First-principles data

Compound  Symmetry  System  Functional  Remark  Result
Pb2SnSSe2  P-3m1  +1% biaxial strain in the (10-10) plane  DFT-PBEsol  without LO-TO splitting  top zone-centre optical mode 201 cm⁻¹
Sc$_{2}$AgLiSe$_{3}$Te  P1, #1  -  PET-MAD-S 1.6 (machine-learned potential)  -  incompressibility 36 GPa
SnIn$_{2}$S  I$\bar{4}$2d, #122  biaxial ε$_{∥}$ = +1.5%, (001) plane  DFT-r2SCAN  -  lattice strain perpendicular to the (001) planes -1.736 %
MoV$_{2}$TaP$_{4}$  Pmm2, #25  -  DFT-PBEsol  -  ρ(300 K) 29.3 micro-ohm cm
AuAgY$_{2}$Ca$_{2}$Te$_{6}$  Amm2, #38  biaxial ε$_{∥}$ = +1%, (001) plane  HSEsol  -  theoretical electronic band gap 1.33 eV
InNaAg$_{2}$Br$_{4}$  P2/m, #10  -  DFT-r2SCAN  -  volume per atom 27.7 Å³/atom
Cs₃TaTe₂Po₂  Fmm2  -  DFT-HSE06  -  E$_{f}$ -0.84 eV per atom
HfSr$_{2}$O$_{4}$  Pbam, #55  -  DFT-HSE06  -  theoretical direct gap E$_{g}$,dir 5.003 eV
Pt$_{2}$ZrMgSr  I$\bar{4}$m2, #119  -  MACE-MPA-0 (machine-learned potential)  -  lowest optical phonon frequency at Γ (imaginary shown as negative) 79.03 cm⁻¹
ordered BCl$_{1.5}$I$_{1.5}$  P$\bar{6}$, #174  at 0.5 GPa  rVV10  without LO-TO splitting  top zone-centre optical mode 881 cm⁻¹
ordered Mg$_{0.75}$Cd$_{0.25}$O  Pmmm, #47  -  M06  -  theoretical direct gap E$_{g}$,dir 5.210 eV
NiCo$_{4}$Sc$_{5}$  P4/mmm, #123  +2.4% [100] uniaxial strain  DFT-r2SCAN  doubtful: two programs disagree under PBEsol  unit-cell parameter c 15.55 Å
BiHgLiF$_{6}$  P3, #143  +0.5% [0001] uniaxial strain  DFT-PBEsol  -  volume per atom 12.2 Å³/atom
ordered Ge$_{1.5}$Si$_{1.5}$C  Pmm2, #25  at 4.5 GPa  DFT-HSE06  without LO-TO splitting  top zone-centre optical mode 679 cm⁻¹
InNaSeTe  R3m, #160  -  PET-OMat-S (machine-learned potential)  -  volume per atom 36.4 Å³/atom
ordered Al$_{0.25}$In$_{0.75}$O  Amm2, #38  -  PBEsol+D3(BJ)-ATM  -  E$_{f}$ -1.63 eV per atom
In$_{2}$Ca$_{3}$Ge  Cmmm, #65  -  DFT-PBEsol  -  lowest optical phonon frequency at Γ (imaginary shown as negative) 48.96 cm⁻¹
Sb₂STeSe  P2/m  -  r2SCAN+rVV10  -  cell length a 7.032 Å; b lattice parameter 4.074 Å; unit-cell parameter c 10.03 Å; mass per unit volume 5.699 g/cm^3; average distance from each atom to its closest neighbor 2.828 Å; lattice angle β of the conventional cell 102.1 °
Ga$_{3}$Ta$_{3}$B  Imm2, #44  -  DFT-r2SCAN  -  volume per atom 14.6 Å³/atom
CdKSbBr$_{3}$Cl$_{3}$  P1, #1  -  DFT-PBEsol  -  static k value 11.2
Ga4AlNAs4  R3m  -  DFT-r2SCAN  -  lowest optical phonon frequency at Γ (imaginary shown as negative) 44.25 cm⁻¹
MoTiSi$_{2}$C$_{4}$  P3m1, #156  at 8 GPa  DFT-r2SCAN  -  lowest optical phonon frequency at Γ (imaginary shown as negative) 104.6 cm⁻¹
Ba2NiHg  R3m  on the lattice of Ba2NiZn  DFT-HSE06  -  theoretical electronic band gap 0.00 eV
ZnV$_{2}$N  P6$_{3}$/mmc, #194  -  PBEsol+DMFT  -  maximum long-time d-shell magnetic moment in the paramagnetic phase 0.221 Bohr magnetons; largest unscreened (instantaneous) d-shell local moment 1.865 Bohr magnetons; mass enhancement factor 1.335
CrB$_{4}$  Immm, #71  -1.6% [100] uniaxial strain  DFT-PBEsol  -  lowest optical phonon frequency at Γ (imaginary shown as negative) 407.4 cm⁻¹
ordered MgAs$_{0.5}$P$_{3.5}$  P1, #1  biaxial ε$_{∥}$ = +1%, (001) plane  PET-MAD-S 1.6 (machine-learned potential)  -  volume per atom 20.5 Å³/atom
AgCs$_{3}$O  P6$_{3}$/mmc, #194  -  AM05  doubtful: it includes the strain energy of another functional's geometry  E$_{f}$ -0.56 eV per atom
MnCo  Pmma  +0.5% biaxial strain in the (001) plane  DFT-r2SCAN  -  volume per atom 10.1 Å³/atom
GaZnCoAg  F$\bar{4}$3m, #216  -  MS-PBEl  -  E$_{f}$ -0.05 eV per atom
AlGaB$_{2}$N$_{4}$  R3m, #160  at 20 GPa  M11-L  -  theoretical electronic band gap 3.40 eV
TaPd4  I4/m  -  DFT-HSE06  -  electronic density of states near the Fermi level (within about 0.2 eV) 0.559 states/eV per atom
RaRbF$_{6}$  Pm$\bar{3}$, #200  +1% [001] uniaxial strain  PET-MAD-S 1.6 (machine-learned potential)  doubtful: the cells may differ in a second way, such as a distortion that only some of them made, so their differences needn't come from the stated change; without LO-TO splitting  top zone-centre optical mode 294 cm⁻¹